Computed values

r2SCAN predicts that rhombohedral AuSiP in R3m has a shear modulus G of 43 GPa and an elastic modulus (E) of 110 GPa. r2SCAN gives LiCaNi₄ in R3̄m, No. 166 (treated as non-magnetic) a theoretical band gap of 0.00 eV.